| Compound | Symmetry | Case | Functional | Remark | Result |
|---|---|---|---|---|---|
| wurtzite InN | P63mc | Sn on In's site, in equilibrium with the phases into which the crystal would decompose | r2SCAN with HSE06 band edges | further charges may be stable; Its formation energy is below zero at every Fermi level, so either the crystal takes up this defect in bulk, or a competing phase that would limit it isn't listed | charge-state +1 formation energy (E_F at the VB maximum) -1.41 eV; charge-state 0 formation energy (E_F at the VB maximum) -0.74 eV |
| cesium erbium cadmium telluride CsErCdTe₃ | Cmcm, orthorhombic | V(Cs), in the growth that favours it most | r2SCAN+rVV10 with HSE06 band edges | - | charge-state 0 formation energy (E_F at the VB maximum) 1.16 eV; charge-state -1 formation energy (E_F at the VB maximum) 1.21 eV |